First-principles data

| formula | symmetry | case | functional | remark | log₁₀ ceq (dissolved I atoms per host atom, T = 100 °C) | log₁₀ ceq (dissolved I atoms per host atom, T = 400 °C) | log₁₀ ceq (dissolved I atoms per host atom, T = 800 °C) |
|---|---|---|---|---|---|---|---|
| Ti2N | P42/mnm | interstitial I (I_i), under 1 bar each of HI and H2, if no compound forms | PBEsol on rescaled r2SCAN geometries | not checked against measurements; the lowest interstitial has a host atom off its site, which may take a high barrier to reach; in the undisturbed crystal it would dissolve less, bind to vacancies more strongly and perhaps move faster; the small cell strains the interstitial, raising its energy | -91.6 | -53.1 | -35.2 |